{"compound": "Zr2Nb3CrN6", "space_group": "P3m1", "system": "ferromagnetic (10-10) planes stacked antiferromagnetically", "method": "HSE06 hybrid DFT", "electronic density of states near the Fermi level (within about 0.4 eV) [states/eV per atom]": 0.297, "maximum spin magnetic moment on a single atom [μ_B]": 2.409}
{"compound": "CsTiSe2", "space_group": "C2/c", "method": "WC", "net magnetic moment μ [μ_B/atom]": 0.25}